{"compound": "Hg24Cd7MnSe32", "space_group": "Cm", "method": "r2SCAN+rVV10", "atomic volume [A^3/atom]": 28.7}
{"compound": "Ra3Er2O5Br2", "space_group": "I4/mmm", "system": "(001) surface", "method": "HSE06, with the vacuum from r2SCAN", "remark": "4f levels left out", "E_vac − EC (HSE06) [eV]": 1.56, "HSE06 ionization potential of the most stable surface [eV]": 6.79}